Calculations on the band of the Si-O stretch of OH bonded to Si (mixed with the bend of OH bonded to Si; motion of the slab's own bonds; 5 modes per cell) at the reacting site before the step O-H* + Hf(MeCp)2Me(OMe) → O-Hf(MeCp)Me(OMe)* + MeCpH on α-cristobalite SiO2(101) with 4.9 single silanols per nm² (1.6 nm² cell) with r2SCAN+rVV10 (remark: such values missed their lab check in r2SCAN+rVV10) yield an intensity-weighted average harmonic wavenumber of 915 cm-1 and a harmonic band position after H → D exchange of 873 cm-1.

Calculations on the band of the bend of NH bonded to two Si (5 modes per cell) at the reacting site before the step N-H* + HfCl4 → N-HfCl3* + HCl on β-Si3N4(10-10) surface terminated with 4.5 NH2 and 4.5 NH per nm² (slab model with a cell area of 1.3 nm²) with DFT (PBEsol) (remark: such values missed their lab check in r2SCAN+rVV10) yield an intensity-weighted average harmonic wavenumber of 1134 cm-1.

With rev-vdW-DF2, we obtain for the band of the O-H stretch of OH bonded to Si (5 modes per cell) at the reacting site before the step O-H* + SiMe3(NMe2) → O-SiMe3* + HNMe2 on Si(111), with one OH on each top Si atom (1.2 nm² cell) (remark: an idealized termination) an intensity-weighted average harmonic wavenumber of 3633 cm-1.

With r2SCAN+rVV10, we obtain for the band of the twist of NH2 bonded to two Hf (mixed with the wag of NH2 bonded to two Hf; 2 modes per cell) at the reacting site before the step N-H* + MoO2Cl2 → N-MoO2Cl* + HCl on aminated monoclinic HfO2(001) with 3.8 bridging NH2 and 3.8 bridging OH per nm² (slab model with a cell area of 1.1 nm²) (remark: such values missed their lab check in r2SCAN+rVV10) an intensity-weighted average harmonic wavenumber of 690 cm-1.